- one molybdenum atom incorporated on the tantalum sublattice of TaSi2 at 3.3 Å below the silicon-terminated (10-12) face: RPBE on rescaled rev-vdW-DF2 geometries (remark: the same calculation in rev-vdW-DF2 missed its lab check on pure metals) energy to replace one tantalum atom with molybdenum using the elemental solids as reservoirs 0.12 eV, impurity segregation energy, E(this site) − E(same site type 4.2 Å deep) -0.04 eV